DFT results

| Formula | Space group | Method | Remark | Formation energy [eV per atom] |
|---|---|---|---|---|
| tetragonal CuZrMg2 | No. 123 | HSE06 | doubtful: it includes the strain energy of another functional's geometry | 0.0 |